DFT results

* YGaSe$_{2}$ (space group #166), (11-20) surface, 8.1 Å slab: DFT (r2SCAN) conduction band minimum below the vacuum level 3.0 eV
* Ag$_{6}$SnSb (space group #123), $\mathrm{Va_{Sn}}^{0}$ center, 32-atom supercell: WC electronic DOS in a window of about ±0.4 eV centered on the Fermi energy 0.297 states/eV per atom
* Na$_{3}$H$_{2}$I, thin (100)-oriented layer, ~9 Å thick, indexed on the ordered crystal's axes, outermost Na replaced by Ag: DFT (r2SCAN) E$_{vac}$ − E$_{VBM}$ 5.5 eV
* DyBiV2O8 (space group I-4m2): PBEsol+U (remark: doubtful: it includes the strain energy of another functional's geometry) enthalpy of mixing ΔH$_{mix}$ from the I41/amd end members DyVO$_{4}$ and BiVO$_{4}$ 4.155 meV atom⁻¹